Compound	Symmetry	Theory	Partial DOS of Sr 4d states at E_F per eV and Sr atom	Partial DOS of Ru 4d states at E_F per eV and Ru atom	Partial DOS of O 2p states at E_F per eV and O atom
Sr3Ru4O12	I4/mmm	r²SCAN	0.012	0.44	0.080